Simulation summary

[r²SCAN+rVV10] ordered Sn0.5Ge0.5S [Pm]: formation energy from the elements = -0.41 eV/atom